PET-OMat-S (machine-learned potential) gives a neutral molybdenum vacancy defect in Ni₃Mo [P6₃/mmc, no. 194] (24-atom supercell, Ni-rich conditions) a formation energy of 0.64 eV.